formula & space group & method & theoretical band gap E_g [eV] \\
\hline
Tl2URu3O12 & P1 & HSE06 hybrid DFT & 0.00 \\
Fr2Hf(BO3)2 & R-3m & HSE06 hybrid DFT & 4.28 \\
KCeGeS4 & P21 & HSE06 hybrid DFT & 3.24 \\
MnGa2TeS3 & P1 & HSE06 hybrid DFT & 2.93 \\